Simulation summary

tetragonal Rb2KNi2F7 (I4/mmm) | r2SCAN | largest spin moment on one atom: 1.730 μB
rhombohedral NiO (R-3m) | PBE+rVV10L+U | largest spin moment on one atom: 1.739 μB [measured: ordered moment 2 μB (rhombohedral, for Ni, neutron diffraction)]
orthorhombic Li2CoCrO4 (Imma) | r2SCAN | largest spin moment on one atom: 2.810 μB
rhombohedral ordered MnS0.25Se0.25Te0.5 (R3m) | LAK | largest spin moment on one atom: 4.514 μB
perovskite KNiF3 (Pm-3m) | PBEsol (remark: not the ground state) | largest spin moment on one atom: 1.729 μB [measured: ordered moment 1.9 μB (perovskite, for Ni, neutron diffraction)]
MnCl3, 2D sheet | r2SCAN | largest spin moment on one atom: 3.811 μB
monoclinic SnVOF5 (C2/m) | r2SCAN | largest spin moment on one atom: 0.990 μB
Ba2FeNbO6 (I4/mmm) | PBEsol | largest spin moment on one atom: 3.905 μB | energy relative to the P4/mmm order with 33% unlike pairs: -7.526 meV/atom
orthorhombic VNiSi (Pnma) | PBE | largest spin moment on one atom: 0.000 μB
tetragonal Sr2CoVO6 (P4/mmm), at 16 GPa | PBEsol (remark: doubtful) | largest spin moment on one atom: 1.274 μB
orthorhombic Eu5Sn2P6 (Pbam) | PBE+U | largest spin moment on one atom: 6.730 μB
monoclinic Cr2RhP2O10 (P21/c) | r2SCAN | largest spin moment on one atom: 2.750 μB